Simulation summary

Within r²SCAN, the (20-1) surface plane of Ni3ZnB2 (nickel zinc boride) [C2/m] (outermost layer B, subsurface Ni) is found to have a Δz of surface B (positive away from the slab center) of -0.17 Å.
The Li_i defect in rutile TiO2 (optimal growth conditions for forming the defect) was studied in r2SCAN with HSE06 band edges (remark: further charges may be stable), where its defect formation energy E^f for a mid-gap Fermi level equals -0.68 eV.